[r²SCAN + SOC] Ag9BS6 in P1, no. 1 (remark: The undoped crystal's own electrons and holes change the coefficient by 10 μV/K or more up to 10¹⁸ per cm³ at 600 K and up to 10¹⁹ at 900 K, and the second set's often at heavier doping and lower temperature too. Those values, of which some even have their sign reversed, hang on the gap, and on giving electrons and holes the same relaxation time. r2SCAN usually makes a gap too narrow. HSE06 gives these bands a gap of 1.17 eV): σ/τ (undoped, 600 K) = 0.016 ×10¹⁸ per Ω m s, σ/τ (undoped, 900 K) = 0.23 ×10¹⁸ per Ω m s